Computed values

CuScSe2 in I-42d was studied in r2SCAN+SOC, where its formation energy equals -1.14 eV per atom.